DFT results

compound	functional	remark	result
amorphous Si63Al32Ca5 oxide	r2SCAN meta-GGA	a learned potential made the glass	DC dielectric constant 4.875
amorphous In–Ga–O (22.8 at.% In, 17.2 at.% Ga and 60 at.% O)	r2SCAN+rVV10	a learned potential made the glass	mean Born charge of Ga 2.97 e; mean Born charge of In 3.25 e; mean Born charge of O -2.08 e
amorphous GeTeSe (atomic ratio Ge:Te:Se = 45:39:16)	r2SCAN meta-GGA	a learned potential made the glass	DC dielectric constant 23.803
amorphous Ga10Ge5Se85	r2SCAN+D3	a learned potential made the glass	formation energy -0.111 eV/atom
amorphous Zr–Hf–O (30 at.% Zr, 3.3 at.% Hf and 66.7 at.% O)	r2SCAN+rVV10	a learned potential made the glass; this method failed its lab check; its conductivities tend to be low	Allen–Feldman thermal conductivity κ$_{AF}$ at T = 100 K 0.486 W/(m·K); Allen–Feldman thermal conductivity κ$_{AF}$ at T = 150 K 0.704 W/(m·K); Allen–Feldman thermal conductivity κ$_{AF}$ at T = 200 K 0.860 W/(m·K); Allen–Feldman thermal conductivity κ$_{AF}$ at T = 250 K 0.969 W/(m·K); Allen–Feldman thermal conductivity κ$_{AF}$ at T = 400 K 1.14 W/(m·K); Allen–Feldman thermal conductivity κ$_{AF}$ at T = 500 K 1.19 W/(m·K)
amorphous Sn–Ge–In–Ga–O (11.1 at.% Sn, 10 at.% Ge, 7.9 at.% In, 6.8 at.% Ga and 64.2 at.% O)	r2SCAN+rVV10	a learned potential made the glass	c$_{v}$ (harmonic, 500 K) 0.495 kJ/(kg K); c$_{v}$ (harmonic, 600 K) 0.513 kJ/(kg K)
amorphous In–Mg–O (31.2 at.% In, 11 at.% Mg and 57.8 at.% O)	r2SCAN+rVV10	a learned potential made the glass	c$_{v}$ (harmonic, 500 K) 0.475 kJ/(kg K); c$_{v}$ (harmonic, 600 K) 0.489 kJ/(kg K)
amorphous Ge26In19Se55	r2SCAN with HSE06's shift	a learned potential made the glass; this method failed a lab check: Tauc gap, between like materials	calculated Tauc optical gap 0.985 eV
amorphous Ta–Al–Ba–O (22.5 at.% Ta, 5.7 at.% Al, 3.5 at.% Ba and 68.3 at.% O)	r2SCAN+rVV10	a learned potential made the glass	mean Born charge of Al 3.17 e; mean Born charge of Ba 2.90 e; mean Born charge of O -2.32 e; mean Born charge of Ta 5.78 e
amorphous La–Zr–O (21.4 at.% La, 15.5 at.% Zr and 63.1 at.% O)	r2SCAN+rVV10	a learned potential made the glass	mean Born charge of La 4.18 e; mean Born charge of O -2.62 e; mean Born charge of Zr 4.89 e
amorphous La–Sr–O (29.4 at.% La, 13.2 at.% Sr and 57.4 at.% O)	r2SCAN with HSE06's shift	a learned potential made the glass	calculated Tauc optical gap 4.365 eV; refractive index (633 nm) 2.001
amorphous Sn–In–Ga–O (14.1 at.% Sn, 13.4 at.% In, 9.7 at.% Ga and 62.8 at.% O)	r2SCAN+rVV10	a learned potential made the glass	electronic contribution to the dielectric constant 4.19; relative permittivity ε$_{r}$ (static) 14.8